DFT results

compound & space group & case & method & remark & result \\
\hline
RuAl intermetallic & Pm$\bar{3}$m, no. 221 & substrate-free layer, 1.9 nm thick, parallel to the (110) plane, 9 atomic layers, with 7.9 F atoms/nm² adsorbed in an ordered layer on the top face, 300 K, current along [1-10] & PBEsol on rescaled r2SCAN geometries & not checked against measurements & ballistic conductance per unit width 20.5 G₀/nm; ballistic Landauer conductance per cross-sectional area G/A 0.839 ×10¹⁵ S/m²; specific ballistic conductance (G/A) divided by its bulk value 0.612; (σ/τ)/(σ/τ)_bulk at equal constant τ 0.443 \\
Cu & Fm$\bar{3}$m, no. 225 & substrate-free layer, 2.27 nm thick, parallel to the (111) plane, 11 atomic layers, 300 K, current along [1-21] & RPBE on rescaled r2SCAN geometries & not checked against measurements & ballistic electrical conductance per unit width with a rigid -0.2 eV shift of the Fermi level 30.7 G₀/nm; ballistic electrical conductance per unit width with a rigid -0.1 eV shift of the Fermi level 31.0 G₀/nm; ballistic electrical conductance per unit width with a rigid +0.1 eV shift of the Fermi level 31.8 G₀/nm; ballistic electrical conductance per unit width with a rigid +0.2 eV shift of the Fermi level 31.6 G₀/nm \\
Ru & P63/mmc & free-standing 0.85 nm thick (0001) film, 4 atomic layers, 300 K, current along [1-100] & DFT-r2SCAN & not checked against measurements & ballistic conductance per unit width 20.0 G₀/nm; ballistic Landauer conductance per cross-sectional area G/A 1.82 ×10¹⁵ S/m²; specific ballistic conductance (G/A) divided by its bulk value 1.29; (σ/τ)/(σ/τ)_bulk at equal constant τ 0.974 \\
MoP (molybdenum phosphide) & P$\bar{6}$m2, no. 187 & substrate-free layer, 0.8 nm thick, parallel to the (0001) plane, 5 atomic layers, both faces Mo-terminated, with 5.5 O atoms/nm² adsorbed in an ordered layer on the top face, 300 K, current along [1-100] & PBEsol on rescaled r2SCAN geometries & not checked against measurements & ballistic conductance per unit width 6.79 G₀/nm; ballistic Landauer conductance per cross-sectional area G/A 0.667 ×10¹⁵ S/m²; specific ballistic conductance (G/A) divided by its bulk value 1.08; (σ/τ)/(σ/τ)_bulk at equal constant τ 0.489 \\
Ir & Fm$\bar{3}$m, no. 225 & substrate-free layer, 1.09 nm thick, parallel to the (110) plane, 8 atomic layers, with 9.5 H atoms/nm² adsorbed in an ordered layer on the top face, 300 K, current along [001] & PBEsol + non-self-consistent spin-orbit coupling on rescaled r2SCAN geometries & not checked against measurements & ballistic conductance per unit width 13.9 G₀/nm; ballistic Landauer conductance per cross-sectional area G/A 0.993 ×10¹⁵ S/m²; specific ballistic conductance (G/A) divided by its bulk value 0.510; (σ/τ)/(σ/τ)_bulk at equal constant τ 0.222 \\